Calculated properties

formula & symmetry & system & method & remark & E_surf [J/m2] \\
\hline
rock-salt GaN & Fm-3m & (110) surface, 10.5 Å film & DFT-PBEsol & - & 1.96 \\
(101̄0)-oriented hexagonal ZnCuHf surface & P6̄2m, no. 189 & 5.8-Å-thick slab & HSE12 & doubtful: it includes the strain energy of another functional's geometry & 2.27 \\
Nb4SnSe8 & F-43m & (001) surface, 5.3 Å film & PET-OMAD-S (machine-learned potential) & - & 0.35 \\
Pt3In & P63/mmc & (0001) surface, 9.2 Å film & DFT (r2SCAN) & - & 1.45 \\
(101)-oriented tetragonal Hf₂Ge surface & I4/mcm, no. 140 & 8.2-Å-thick slab & PET-OMAD-S (machine-learned potential) & - & 2.02 \\
ZrNiSi & P63mc & (11-20) surface, 6.0 Å film & DFT (r2SCAN) & doubtful: it includes the strain energy of another functional's geometry & 2.26 \\
(0001)-oriented hexagonal MnBa₃N₃ surface & P6₃/m, no. 176 & 10.9-Å-thick slab & PET-OMat-S (machine-learned potential) & - & 0.30 \\
Nb8Ni & I4/mmm & (110) surface, 20.3 Å film & DFT-PBEsol & - & 2.55 \\
(100)-oriented tetragonal TaZrSi surface & P4/nmm, no. 129 & 9.5-Å-thick slab & DFT (r2SCAN) & - & 2.57 \\
(101̄0)-oriented trigonal SrSiV₂O₈ surface & P3̄, no. 147 & 13.8-Å-thick slab & BEEF-vdW & doubtful: it includes the strain energy of another functional's geometry & 0.82 \\
(110)-oriented orthorhombic CdCu₂SiS₂Se₂ surface & Fmm2, no. 42 & 11.1-Å-thick slab & DFT-PBEsol & - & 0.62 \\
(101̄0)-oriented hexagonal Cu₄Hf₃Si₂ surface & P6̄2m, no. 189 & 10.8-Å-thick slab & DFT (r2SCAN) & - & 2.37 \\
(010)-oriented monoclinic ZnGePAs surface & Cc, no. 9 & 15.7-Å-thick slab & OFR2 & doubtful: it includes the strain energy of another functional's geometry & 0.80 \\
(110)-oriented tetragonal ordered Mg₁.₅Zn₀.₅In surface & P4/mmm, no. 123 & 4.4-Å-thick slab & MACE-MPA-0 (machine-learned potential) & - & 0.58 \\
(101̄0)-oriented hexagonal GaRuMg₂ surface & P6₃/mmc, no. 194 & 7.5-Å-thick slab & r²SCAN+SOC & doubtful: it includes the strain energy of another functional's geometry & 1.54 \\
(101)-oriented tetragonal RuCr₂V₃ surface & P4/mmm, no. 123 & 5.5-Å-thick slab & r²SCAN+rVV10 & - & 3.79 \\
La4BBrCl4 & C2/m & (100) surface, 8.6 Å film & DFT-PBEsol & - & 0.12 \\
CsHgFCl2 & P21/m & (010) surface, 11.2 Å film & MS-B86bl & doubtful: it includes the strain energy of another functional's geometry & 0.03 \\
(112̄0)-oriented trigonal VMnInF₆ surface & P312, no. 149 & 8.2-Å-thick slab & PBEsol+U & doubtful: it includes the strain energy of another functional's geometry & 0.38 \\
PtAg2Cu3 & R3m & (11-20) surface, 4.1 Å film & hybrid DFT (HSE06) & doubtful: it includes the strain energy of another functional's geometry & 1.33 \\
(001)-oriented orthorhombic calcium metagermanate perovskite surface & - & 10.5-Å-thick slab & MACE-MPA-0 (machine-learned potential) & - & 1.03 \\
(101̄0)-oriented trigonal Al₃Ni₂Pt surface & P3̄m1, no. 164 & 3.6-Å-thick slab & TM & doubtful: it includes the strain energy of another functional's geometry & 2.34 \\
(100)-oriented tetragonal Ga₂Au₂Y surface & P4/nmm, no. 129 & 10.6-Å-thick slab & r²SCAN+SOC & doubtful: it includes the strain energy of another functional's geometry & 1.18 \\
Lu2MoO6 & I-42m & (101) surface, 3.9 Å film & r²SCAN+rVV10 & - & 0.81 \\
(0001)-oriented hexagonal BiCo₃La₃ surface & P6₃/m, no. 176 & 4.2-Å-thick slab & SevenNet-l3i5 (machine-learned potential) & - & 0.60 \\
VW3 & Fm-3m & (110) surface, 4.4 Å film & DFT (LDA) & - & 3.73 \\
(100)-oriented tetragonal MoTaO₄ surface & I4₁md, no. 109 & 10.3-Å-thick slab & PBEsol+U & doubtful: it includes the strain energy of another functional's geometry & 1.42 \\
(112̄0)-oriented hexagonal NaGeP surface & P6₃mc, no. 186 & 3.6-Å-thick slab & DFT-PBEsol & - & 0.55 \\
(010)-oriented orthorhombic NiPt₃RhW surface & Cmcm, no. 63 & 14.0-Å-thick slab & DFT (r2SCAN) & - & 1.54 \\
(101̄0)-oriented trigonal Ni₂Pd surface & P3̄m1, no. 164 & 9.0-Å-thick slab & DFT-PBEsol & - & 2.00 \\
cubic tellurium (Te) & Pm3̄m, no. 221 & (311)-oriented surface, 9.5-Å-thick slab & hybrid DFT (HSE06) & doubtful: it includes the strain energy of another functional's geometry & 0.13 \\
YbNiGa & Pnma & (001) surface, 3.7 Å film & HSEsol & doubtful: it includes the strain energy of another functional's geometry & 1.04 \\